MgPH (P4/nmm, No. 129) by DFT (r2SCAN) → density 1.66 g/cm³, energy above competing phases 84 meV/atom, cohesive energy 2.88 eV/atom
Sr<sub>2</sub>Nd<sub>2</sub>O<sub>5</sub> (R-3m, No. 166) by DFT (r2SCAN) → density 6.11 g/cm³, energy above competing phases 17 meV/atom
Hf3N4 (Cmcm) by DFT (r2SCAN) → density 11.82 g/cm³, cohesive energy 7.32 eV/atom [experimental value: Hf3N4 (cubic (c-Hf3N4), I-43d): density = 13.06 g/cm³]
Cs<sub>4</sub>Li<sub>4</sub>Cu<sub>2</sub>Ga<sub>2</sub>Se<sub>5</sub>S<sub>3</sub> (P1, No. 1) by DFT (r2SCAN) → density 4.37 g/cm³, energy above competing phases 19 meV/atom, cohesive energy 3.40 eV/atom
Rb<sub>2</sub>Bi<sub>2</sub>Hf<sub>3</sub>S<sub>10</sub> (C2/m, No. 12) by r2SCAN+rVV10 → density 4.98 g/cm³, cohesive energy 4.76 eV/atom
CaYSi<sub>2</sub> (Amm2, No. 38) by DFT (r2SCAN) → density 3.42 g/cm³, energy above competing phases 41 meV/atom, cohesive energy 4.60 eV/atom, states at Fermi level 0.55 per eV per atom
RbCuSe (Cmcm, No. 63) by r2SCAN+rVV10 → density 3.97 g/cm³, energy above competing phases -6 meV/atom, cohesive energy 3.35 eV/atom
La<sub>22</sub>GdThO<sub>32</sub>Cl<sub>8</sub> (P4mm, No. 99) by DFT (r2SCAN) → density 5.64 g/cm³, energy above competing phases 63 meV/atom, cohesive energy 6.65 eV/atom
B4As3S4 (P312) by r2SCAN+rVV10 → density 3.34 g/cm³, energy above competing phases 21 meV/atom, cohesive energy 4.58 eV/atom
Mo<sub>3</sub>NiSi<sub>4</sub> (R3, No. 146) by DFT (r2SCAN) → density 6.99 g/cm³, cohesive energy 5.35 eV/atom, states at Fermi level 0.467 per eV per atom
Fe8AuAl (R3m) by DFT (r2SCAN) → density 8.88 g/cm³, energy above competing phases 39 meV/atom, cohesive energy 4.48 eV/atom, states at Fermi level 0.49 per eV per atom
PbO<sub>2</sub> (Pnma, No. 62) by DFT (r2SCAN) → density 9.93 g/cm³, energy above competing phases 65 meV/atom, cohesive energy 3.73 eV/atom, states at Fermi level 0.02 per eV per atom [experimental value: PbO2 (plattnerite, P42/mnm): density = 9.375 g/cm³ (given as specific gravity); PbO2 (rutile, P42/mnm): cohesive energy = 232.3 kcal/mol]
Ta<sub>3</sub>MoC<sub>4</sub> (Pm-3m, No. 221) by DFT (r2SCAN) → density 13.04 g/cm³, energy above competing phases 85 meV/atom, cohesive energy 7.96 eV/atom, states at Fermi level 0.40 per eV per atom
ErMo15C8 (P1) by DFT-PBEsol → density 9.42 g/cm³, energy above competing phases 36 meV/atom, states at Fermi level 0.52 per eV per atom
MnNi<sub>2</sub>Ga<sub>4</sub> (R-3m, No. 166) by DFT (r2SCAN) → density 7.83 g/cm³, energy above competing phases 28 meV/atom, cohesive energy 3.76 eV/atom, states at Fermi level 0.41 per eV per atom
Hg<sub>11</sub>RuTe<sub>4</sub>S<sub>8</sub> (P1, No. 1) by r2SCAN+rVV10 → density 7.67 g/cm³, energy above competing phases 150 meV/atom, cohesive energy 2.18 eV/atom, states at Fermi level 0.05 per eV per atom